Computed values

compound & case & method & remark & result \\
\hline
the reaction Ir(EtCp)(CO)2* → Ir(EtCp)(CO)* + CO* on Ir(111) precovered with 1.9 (EtCp) per nm² & 1.61 nm² cell & optB88-vdW//rev-vdW-DF2 & the same calculation in rev-vdW-DF2 missed its lab check on clean surfaces' barriers; an adsorbate's ring lies on the surface, and has nearly left its metal & forward barrier E_a,fwd, referenced to the adsorbed reactant 0.32 eV \\
amorphous-phase Ga2O3 & Ga atom (bonded to 4 O; to 5 O without the defect; 2.05 Å from the defect) at an O vacancy (charge 0; the missing O was bonded to 3 Ga; nearest metals Ga at 2.1 Å, Ga at 2.1 Å, Ga at 2.3 Å, Ga at 3.0 Å and Ga at 3.2 Å) & HSE06 on r2SCAN geometries & such values missed their lab check; a learned potential made the glass & ⁷¹Ga quadrupolar coupling constant C_Q -15.7 MHz \\
bare Si(100)-p(2×2) surface with asymmetric dimers & one impact of a neutral 5 eV F atom, incident along the normal, aimed at a point 0.1 Å from the highest Si atom, on a line that passes 0.10 Å from Si at the top and 1.82 Å from Si 1.4 Å below the top, slab at 0 K, depths below the host's highest atom, negative above it & r2SCAN molecular dynamics & one trajectory, not a mean & shortest projectile–atom distance in the 1.2 fs snapshot 3.32 Å; shortest projectile–atom distance in the 9.1 fs snapshot 2.68 Å; shortest projectile–atom distance in the 16.4 fs snapshot 2.02 Å; shortest projectile–atom distance in the 22.9 fs snapshot 1.35 Å; shortest projectile–atom distance in the 26.1 fs snapshot 1.19 Å; shortest projectile–atom distance in the 51.6 fs snapshot 3.18 Å \\
8-formula-unit BaTiO3 perovskite supercell with 1 Sc substituted for Ti and 1 F for O & lowest arrangement found, stress-free, space group Cm & HSE06 on r2SCAN+rVV10 geometries & not checked against measurements & theoretical band gap 3.71 eV \\
chlorine interstitial defect in a-In-Ga-O, In/Ga = 1/1 & at a site where it rests at charge -1 as a chloride ion, with Cl bonded to In at 2.46 Å, In at 2.66 Å, Fermi level at the conduction band minimum, against ½Cl2 & HSE06 (relaxed in HSE06) & a learned potential made the glass; not checked against measurements; one site in one model & charged-state formation energy (q = -1) 0.01 eV \\
wurtzite Al0.67Sc0.33N(0001) capacitor with short-circuited Pt(111) electrodes & 8 cation planes thick, ordered alloy with zigzag chains of the rarer cation, fcc Pt strained to fit the film, single domain, with 1/3 O added for each outermost cation at its top interface, polarized away from the top interface & spin-polarized r2SCAN+rVV10 on geometries relaxed without spin & not checked against measurements; an interface reacted; includes any change in the interface's reconstruction & uncorrected oxygen incorporation energy at the stoichiometric interface with respect to O2 at 0 K -2.97 eV per O added \\
Ga on Al's site near the interface of Al2O3 on GaN(0001) & 4.8 Å into the amorphous Al2O3 from interface 1, the Ga face, (0001), of GaN against Al2O3, at a site bonded to 4 O & HISS & one site in one model; a metastable level in HSE06; the same calculation in HSE06 missed its lab check & Fermi level position above the GaN VBM where the stable charge state changes between -1 and -2 3.46 eV \\
monoclinic ZrO2 & Y on the Zr site, charge +1, spin 1, about C1 symmetry, nucleus: O with 2 Zr at 2.12 to 2.14 Å, 1 O at 2.26 Å and 1 Y at 2.26 Å, 2.65 Å from the atom with the most spin & r2SCAN on HSE06 geometries & a lower, rearranged state exists & eQV_zz/h at the ¹⁷O nucleus -8.03 MHz; local spin population from Voronoi analysis 0.448 electrons \\